With HSE, we obtain for Al on Zr's site next to N on O's site in HfZrO4 (Pc) (polar orthorhombic phase, Hf and Zr in alternate (001) planes, charge +1, spin 1/2, on the O site with 1 Hf and 2 Zr at a mean 2.11 Å, about C1 symmetry, nucleus: O with 1 Al at 1.92 Å and 2 Hf at 2.06 to 2.13 Å, 2.68 Å from the atom with the most spin) a ¹⁷O isotropic hyperfine coupling constant of -5.07 MHz, an A_dip(¹⁷O) (A∥ = A_iso + 2A_dip) of -3.09 MHz, an e²qQ/h for ¹⁷O of 1.91 MHz, a quadrupolar asymmetry parameter η_Q of 0.66, a local spin population from Voronoi analysis of 0.017 electrons and a l = 0 projected spin population in the atom's PAW sphere of 0.001 electrons. With PBE0-D3(BJ)/SMD//B3LYP-D4, we obtain for HF-mediated Sn–O bond scission in the SnO2 model cluster Sn(OH)2F-OSn(OH)3 in water (3 extra explicit H2O, [etchant] = 1 M, incoming ligand coordinates to the metal first) (remark: this method missed its lab check; the change with temperature is unreliable; the metal has fewer neighbors than in many solids, so may react far more easily than its film; the metal may hold too few waters; ωB97M-V's barriers on metals are below measured ones; forms with a further bridge, which can be much lower, were left out) a decadic logarithm of the Eyring–Polanyi rate per bond in s⁻¹ at 80 °C with etchant at 1 mol dm⁻³ of 5.3. With PBEsol ΔSCF on r2SCAN geometries, we obtain for the P–P complex (P_Si–P_Si) in hafnon (HfSiO4) (charge 0, atom: P with 3 O at 1.57 to 1.59 Å and 1 Si at 2.31 Å, part of the defect) (remark: such values missed their lab check, which had only other elements) a P 2p XPS chemical shift vs. P on the Si site (q = +1) of -2.31 eV. With r2SCAN-D4/SMD//B3LYP-D4, we obtain for acid-promoted hydrolysis of the Ta–N linkage in TaO(OH)2-NHTaO(OH)2, a molecular model of surface-oxidised tantalum nitride, by H3O⁺ in the aqueous phase (3 additional explicit water molecules, 1 M etchant, hydrolysis) (remark: this method missed its lab check; the change with temperature is unreliable; the metal has fewer neighbors than in many solids, so may react far more easily than its film; the metal may hold too few waters; ωB97M-V's barriers on metals are below measured ones; forms with a further bridge, which can be much lower, were left out) a decadic logarithm of the Eyring–Polanyi rate per bond in s⁻¹ at 80 °C with etchant at 1 mol dm⁻³ of 6.5 and a decadic logarithm of the Eyring–Polanyi rate per bond in s⁻¹ at 160 °C with etchant at 1 mol dm⁻³ of 7.5. With LAK on r2SCAN geometries, we obtain for an In atom (bonded to 5 O; 3.26 Å from the defect) at an O vacancy (charge +2; the missing O was bonded to 1 In and 3 Zn; nearest metals Zn at 1.6 Å, Zn at 2.2 Å, Zn at 2.2 Å, In at 3.2 Å and In at 3.3 Å) in amorphous oxide of In and Zn in the atomic ratio 1:2 (remark: such values missed their lab check, which had only other elements; a learned potential made the glass; includes a lasting rearrangement of the glass) a ¹¹⁵In quadrupolar coupling constant C_Q of 303 MHz. Calculations on the reaction Ti(CH3)2Cp2* + H* → Ti(CH3)2(Cp)* + CpH* on Si-terminated C49-TiSi2(021) (axes a < c < b) with RPBE//rev-vdW-DF2 (remark: the saddle is only one stage's, and another may be higher; the barrier may be far too high, as the path may not begin at the reactant's lowest pose; DFT didn't follow the whole path) yield an activation energy relative to the separately adsorbed reactants of 2.38 eV. With a mean-field microkinetic model on rev-vdW-DF2 (worse than guessing on published processes), we obtain for thermal ALD of Rh on the Rh(100) surface from cyclopentadienylrhodium dicarbonyl and CH3OH (doses: 10 Pa for 2 s then 100 Pa for 10 s, with 5 s purges) (remark: this model missed its lab check; the precursor already loosens a ligand as it lands; the model has no sink for the precursor's carbon, so any that stays limits growth; saturation is unsure, as dense layers rebuild the surface; no growth of Rh, with solid C favoured; that may be false, as this functional puts deposition too far uphill) a net GPC (Rh, 100 °C) of 0.00 atoms/nm², a net GPC (Rh, 200 °C) of 0.00 atoms/nm², a net GPC (Rh, 300 °C) of 0.00 atoms/nm² and a net GPC (Rh, 400 °C) of 0.00 atoms/nm². With HSE06 on r2SCAN+rVV10 geometries, we obtain for antipolar orthorhombic (Pbca) HfO2 with Ti on 12.5% of the cation sites (clamped to the polar phase's (111) plane at +2% biaxial strain, in its own lowest orientation, one quasi-random Hf28Ti4O64 cell) (remark: not checked against measurements) a ΔE vs. polar Pca21 film of 21.4 meV per formula unit. With r²SCAN, we obtain for Ga/Gd co-doped rocksalt AlN with 16.7% Ga and 16.7% Gd on the cation sites (cell and ions relaxed to zero stress, single Al32Ga8Gd8N48 SQS cell) (remark: not checked against measurements) a cell length a of 4.316 angstrom. With HSE06 + transition-state theory with r2SCAN prefactors, we obtain for missing oxygen atom in amorphous Ga-Zn oxide with an Ga-to-Zn atomic ratio of 5:1 (number of atoms: 174, sample index: 4) (remark: a learned potential made the glass; not checked against measurements; corrected for the glass's own relaxation) a log10 D (cm²/s) at 100 °C, E_F at the CBM, with trapping in charge state 0 of -37.6. Calculations on a Cl atom (bonded to Ta, and to Al of the surface; one of 4 alike) of intact adsorbed TaCl5 on bare AlN(10-10) surface (θ = 1.08 nm⁻²) with r2SCAN ΔSCF on r2SCAN+rVV10 geometries (remark: not checked against measurements; partly dissociated, with a bond stretched by over 18%; at best metastable, as a reacted form is lower) yield a Cl 2p3/2 core-electron binding-energy shift relative to molecular TaCl5 in the gas phase, Cl bound to Ta, mean over 5 atoms of -1.78 eV, an initial-state contribution to the Cl 2p3/2 core-level shift relative to Cl bonded to Ta in gaseous TaCl5, a mean over 5 such atoms of -0.67 eV and a final-state (screening) contribution to the Cl 2p3/2 binding-energy shift relative to Cl bonded to Ta in gaseous TaCl5, averaged over 5 such atoms of -1.11 eV. Calculations on the band of the bend of OH bonded to Si (mixed with the motion of the slab's own bonds; Si-O stretch of OH bonded to Si; the lower in wavenumber of 2 such; 2 modes per cell) at the reacting site before the step O-HfCl3* + HCOOH → O-HfCl2(O2CH)* + HCl (earlier: HfCl4 binds at O-H and loses Cl as HCl) on α-cristobalite SiO2(101) with 4.9 single silanols per nm² (1.6 nm² cell) with r2SCAN+rVV10 (remark: such values missed their lab check in r2SCAN+rVV10; less sure, as it couples to atoms that were held) yield an intensity-weighted band centre (harmonic) of 863 cm^-1. With ωB97M-V/SMD//B3LYP-D4, we obtain for the aqueous oxidation of the Si-Si bond of SiHF2-SiH3 (a cluster model of silicon) by H2O2 with NH3 (3 further explicit waters, etchant at 1 mol/L, its parts already together, multistep oxidation) (remark: this method missed its lab check) a ΔE_elec of the reactant complex vs. separated reactants of -32.5 kJ mol⁻¹, a TS1 electronic energy relative to infinitely separated reactants (Si-O bond forming, H transferring) of -19.3 kJ mol⁻¹, an electronic energy ΔE of the addition intermediate referenced to the free reactants of -84.4 kJ mol⁻¹, a second-TS electronic energy referenced to the separated reactants, Si-O forms, Si-Si breaks, O-O breaks and H transfer of -41.2 kJ mol⁻¹ and a ΔE_el(separated reactants → product complex) of -645.3 kJ mol⁻¹. Calculations on the reaction Ga-O + HF → Ga-F + H-O of one molecule with one Ga-O bond in vitreous Ga2O3 (breaking one 1.84 Å bond, chosen for its low saddle-point energy, between an attacked Ga with 4 O ligands and a leaving O linking 3 Ga at 94° and 118° to the bond) with r2SCAN+rVV10 (remark: a learned potential made the glass; the attacked bond doesn't fully break) yield a computed HOMO–LUMO gap of the transition-state cell at Γ of 2.65 eV and a computed supercell band gap at Γ in the product state of 2.60 eV. Calculations on F-43m 3C-SiC with Cd impurities filling 6.25% of the Si sites (N_Cd = 3.0×10²¹ cm⁻³) (neutral dopants in a periodic supercell, undoped r2SCAN lattice parameters, without SOC) with r²SCAN (remark: not checked against measurements; its carriers are neither clearly free nor bound; the valence band edge is ill-defined) yield an energy of the lowest majority-spin VBM-derived level relative to the undoped VBM of -0.605 eV, a spectral weight of the lowest level of the split valence band edge (majority spin) of 36 %, a majority-spin VB edge shift (doped − undoped), second-lowest split level of 0.276 eV and a spectral weight of the second-lowest majority-spin level derived from the valence-band edge of 53 %. Calculations on CH2CCHNH2 on the (101) face of Al/Cu-terminated θ-CuAl2 with r2SCAN+rVV10//rev-vdW-DF2 (remark: the same calculation in rev-vdW-DF2 missed its lab check) yield an E_ad (negative = bound) of -2.65 eV and a formation energy relative to CH4(g), NH3(g) and H2(g) of 3.35 eV. With HSE06-D3(BJ)//r2SCAN+rVV10, we obtain for the reaction O-H* + SiH3(NiPr2) → O-SiH3* + HNiPr2 (first ligand exchange) on hydroxylated monoclinic HfO2(-111), with 2.3 terminal OH, 2.3 bridging OH and 2.3 H2O per nm² (1.31 nm² cell) (remark: not checked against measurements) an adsorption energy before reaction (negative if bound) of -0.86 eV, an E_rxn (separated products vs. separated reactants) of -0.45 eV and an E_rxn at the most stable site found (separated products vs. separated reactants) of -1.04 eV. Calculations on Ta3B4 (Immm) (monocrystalline with (101) top facet, current flow in the plane of that facet and normal to [010], zero surface specularity) with r2SCAN + a Boltzmann size-effect model (remark: not checked against measurements; its bulk resistivity comes from a calculation that missed its lab check) yield a thin-film resistivity at 295 K and 5 nm thickness of 23.4 μΩ·cm, a thin-film resistivity at 295 K and 10 nm thickness of 17.3 μΩ·cm and a thin-film resistivity at 295 K and 20 nm thickness of 14.1 μΩ·cm. With ωB97M-V/SMD//B3LYP-D4, we obtain for the H3O⁺-assisted cleavage of the Si–N bond of Si(NHSiH3)(NH2)2-NH2 (a Si3N4 model cluster) by H3PO4 in water (associative route in 1 M pre-associated etchant with 3 extra explicit solvent waters) (remark: this method missed its lab check; ωB97M-V's Si-N barriers are far below those from measured etch rates) an in vacuo electronic energy contribution to the free energy of activation at 25 °C of -66.4 kJ mol⁻¹, a contribution of implicit solvation to the free energy of activation at 25 °C of 119.9 kJ mol⁻¹, a zero-point correction to the Gibbs free energy barrier at 25 °C of -17.3 kJ mol⁻¹, a thermal enthalpy component of the free energy barrier at 25 °C of 1.8 kJ mol⁻¹ and a −TΔ‡S (25 °C) of -4.6 kJ mol⁻¹. With DD-RSH-CAM, we obtain for Zr on C's site in Si2CN4 (Aea2) (remark: less sure for a partly filled d or f shell; a charge may not be stable; the carriers may be the host's own) a (+2/+3) triple donor level above the valence band of 0.08 eV and a (+2/+3) triple donor level below the conduction band of 7.38 eV. Calculations on Cl interstitial in amorphous Ga-Zn-O (Ga:Zn = 2:1) (averaged across sites) with HISS (remark: a learned potential made the glass; not checked against measurements; a lower hop is often missed; one hop doesn't show how mobile it is) yield a lowest single-jump migration energy of Cl (charge -1) of 1.39 eV. With G0W0@ωB97X-D3(BJ)//ωB97X-D3(BJ), we obtain for gaseous AlH(AsH3) (name: (arsine)hydridoaluminium) (remark: not checked against measurements) an E_B of occupied level 2 (numbered from the HOMO, degenerate levels grouped) of 10.2 eV, an E_B of occupied level 3 (numbered from the HOMO, degenerate levels grouped) of 13.2 eV, an E_B of occupied level 4 (numbered from the HOMO, degenerate levels grouped) of 13.9 eV, an E_B of occupied level 5 (numbered from the HOMO, degenerate levels grouped) of 13.9 eV and an E_B of occupied level 6 (numbered from the HOMO, degenerate levels grouped) of 21.4 eV. Calculations on the reaction Mo((CH3)3CN)2Cl2* → Mo((CH3)3CN)2Cl* + Cl* on Mo(110) precovered with 14.3 Al per nm² (1.75 nm² cell) with r2SCAN+rVV10//rev-vdW-DF2 (remark: the same calculation in rev-vdW-DF2 missed its lab check on clean surfaces' barriers; an adsorbed state may be short-lived; it may split as it lands) yield a barrier height from the adsorbed reactant to the transition state of 0.05 eV. With B3LYP-D4/C-PCM, we obtain for hydrolysis of the In–As bond in the InAs cluster model In(OH)2(H2O)-AsH2 by H2O in aqueous solution (pure-water hydrolysis, 6 explicit water molecules added) (remark: this method missed its lab check; the metal has fewer neighbors than in many solids, so may react far more easily than its film; the metal may hold too few waters; ωB97M-V's barriers on metals are below measured ones) a Gibbs free energy increase at 25 °C between the two points that define the ωB97M-V barrier of 90.2 kJ mol⁻¹.